compound & functional & remark & log10 of the forward rate constant in s⁻¹ (200 °C) & log10 of the forward rate constant in s⁻¹ (300 °C) & log10 of the forward rate constant in s⁻¹ (400 °C) & log10 of the backward rate constant in s⁻¹ (300 °C, per site at unit coverages) \\
\hline
HCO* → CO* + H* on Al/Ni-terminated NiAl(110) & harmonic transition-state theory on optB88-vdW//rev-vdW-DF2 & the same calculation in rev-vdW-DF2 missed its lab check on barriers & 6.0 & 7.4 & 8.4 & 1.7 \\